Calculated properties

KIO4 (I41/amd)
functional: r²SCAN
formation energy: -0.7 eV atom⁻¹
experimental value: KIO4 (I41/a): formation enthalpy = -467.2 kJ/mol (298 K)